Calculated properties

According to HSE06 on r2SCAN geometries, an O atom (bonded to 1 In, 1 Ga and 2 Zn; to 1 In, 1 Ga and 1 Zn without the defect; 2.76 Å from the defect) at an O vacancy (charge 0; the missing O was bonded to 1 In and 3 Zn; nearest metals In at 1.6 Å, Zn at 1.8 Å, Zn at 2.2 Å, Zn at 2.6 Å and In at 3.2 Å) in a-InGaZnO₄ (remark: such values missed their lab check; a learned potential made the glass) has a C_Q(¹⁷O) of 3.44 MHz.